| formula | symmetry | system | method | remark | result |
|---|---|---|---|---|---|
| AlAsB₃P₃ | Pm | neutral arsenic monovacancy, 32-atom supercell | HSE06 | - | computed energy gap between occupied and unoccupied states 0.000 eV; total spin moment m_s of the cell 1 μ_B; maximum atom-resolved spin moment 0.266 μ_B |
| Ca₂MnO₆W | P2₁/c | neutral tungsten-on-manganese antisite, 40-atom cell, chemical potentials of the pure elements | r2SCAN | not the ground state | defect formation enthalpy ΔH_f 2.64 eV |
| hexagonal CdTe | - | germanium substitutional on tellurium, x_Ge = 5.56% | r2SCAN | - | unit cell dimension a 4.586 Å; c 7.655 Å; average distance from the dopant site to its 4 nearest neighbors 2.646 Å; ΔV_atom/V_atom -1.198 % |
| moncheite (PtTe₂) | - | chlorine substitutional on tellurium, 1 out of 18 | r2SCAN | - | density of states N(E) averaged over approximately E_F ± 0.4 eV 0.378 states/eV per atom |
| AuBr₃Rb₄ | Cmmm | neutral rubidium monovacancy (next to 1 Au and 5 Br), 32-atom supercell | r2SCAN | - | computed largest eigenvalue gap in the neighborhood of the Fermi level 3.563 eV; computed energy gap between occupied and unoccupied states 0.022 eV |
| AlFe₂(001) surface | I4₁/amd | 22.3 Å slab | r2SCAN | - | density of states N(E) averaged over approximately E_F ± 0.2 eV 0.522 states/eV per atom; spin polarization near the Fermi level -28.41 %; maximum atom-resolved spin moment 2.790 μ_B |
| Al₃As₂InP₂ | P1 | neutral aluminum monovacancy (site 1 of 3), 32-atom cell, chemical potentials of the pure elements | HSE06 | doubtful: it includes the strain energy of another functional's geometry | defect formation enthalpy ΔH_f 4.20 eV |
| AgLa₂Mg₄Pt(010) surface | Amm2 | 6.6 Å slab | r2SCAN | - | density of states N(E) averaged over approximately E_F ± 0.2 eV 0.664 states/eV per atom |